formula; symmetry; case; observed; method; remark; result
ordered MgSe0.5Te0.5; P3m1; -; -; r2SCAN; -; mean atomic volume 30 Å3/atom
Ag2CaBaP2; P-3m1; -; -; HSE06; -; computed bandgap energy 0.6 eV
BiAlBa2O6; Fm-3m; -; -; PBEsol; -; "modulus of rigidity (Hill average) 91.13 GPa; Young's modulus (Voigt–Reuss–Hill average) 224.9 GPa; Poisson's ratio (Voigt–Reuss–Hill average) 0.234; longitudinal sound speed in the polycrystalline material 5.890 km s⁻¹; transverse sound velocity vt of the polycrystalline aggregate 3.470 km s⁻¹; Debye characteristic temperature from elastic data 483.1 K"
Ti4NiAl; I422; -; -; HSE06; -; near-Fermi-level density of states (DOS, window half-width ≈ 0.2 eV) 0.846 states/eV per atom
Al2InP2As; I-4m2; -; -; B1WC; -; computed lowest direct bandgap 2.587 eV
Nb2Hf2CN2; Imm2; -; -; PBEsol; -; Debye characteristic temperature from elastic data 515.3 K
copper(I) oxide; Fd-3m; -; Cu2O (Pn-3m): formation enthalpy -170 kJ/mol (298 K); r2SCAN; -; formation energy -0.3 eV atom⁻¹
AcLi2BSe4; I-42m; -; -; r2SCAN; -; electron effective mass 0.40 mₑ
Ni4Pd3Co; P4/mmm; -; -; PBEsol; -; "transverse sound velocity vt of the polycrystalline aggregate 2.900 km s⁻¹; Debye characteristic temperature from elastic data 421.3 K"
Sn2Sb2Te2Se3; Cm; -; -; LAK; doubtful: it includes the strain energy of another functional's geometry; formation energy -0.1 eV atom⁻¹
CaPN; P21/m; -; -; HSE06; -; "modulus of rigidity (Hill average) 46.55 GPa; Young's modulus (Voigt–Reuss–Hill average) 116.5 GPa; Poisson's ratio (Voigt–Reuss–Hill average) 0.252; longitudinal sound speed in the polycrystalline material 7.023 km s⁻¹; transverse sound velocity vt of the polycrystalline aggregate 4.045 km s⁻¹; Debye characteristic temperature from elastic data 524.8 K"
Sr2CN2F2; P-3m1; ε = +1% along [1-100], all other strain components zero; -; HSE06; -; "computed lowest direct bandgap 4.923 eV; E(ε) − E(0) 0.499 meV/atom; uniaxial stress σ (positive in tension) 0.938 GPa"
ReTaSi; P-62m; -; -; r2SCAN; doubtful; ρ(300 K) 163 uOhm cm
Zn2BeCdO4; I-42m; -; -; PBEsol; -; electron effective mass 0.21 mₑ
AlNaCs2Br6; Fm-3m; -; -; r2SCAN+D3(BJ)-ATM; without LO-TO splitting; highest-frequency Γ mode without LO–TO splitting 280 1/cm
ZnBeS2; I-42d; -; -; mBEEF; -; direction-averaged hole mass mh (harmonic mean) 0.644 mₑ
Al2BP3; P3m1; uniaxial [0001] strain of +3%; -; PBEsol; -; "E(ε) − E(0) 9.952 meV/atom; uniaxial stress σ (positive in tension) 6.146 GPa"
ZnPt2Sc; Fmmm; -; -; r2SCAN; -; mean atomic volume 16 Å3/atom
ZnAuMg; Pm; cell parameters taken from MgRhZn; -; HISS; -; computed bandgap energy 0.0 eV
Ag5CdSr; I-4m2; -; -; LDA; doubtful; near-Fermi-level density of states (DOS, window half-width ≈ 0.2 eV) 0.405 states/eV per atom
LaCoNiP2; I-4m2; +2% biaxial strain in the (001) plane, other dimensions held; -; PBEsol; without LO-TO splitting; highest-frequency Γ mode without LO–TO splitting 331 1/cm
Lu3C; Immm; -; -; HSE06; -; mean atomic volume 23 Å3/atom
InSc3O6; R-3; -; -; PBEsol; -; electron effective mass 0.71 mₑ
Cr3Sr2As2O2; I-4m2; under biaxial strain of -3% in the (001) plane, other dimensions fixed; -; LDA; -; magnetization M 0.4 Bohr magnetons per atom